Crystal  Space group  Functional  Unsigned quadrupole coupling constant (QCC) of H [MHz]  Highest H NQR frequency [MHz]
ReHCl$_{6}$  P$\bar{1}$, no. 2  r2SCAN+rVV10  0.036  0.030